When rhombohedral Al2 Bi1 Na1 O6 (space group R3) is calculated with LDA, the mean electron mass is 0.35 m_e.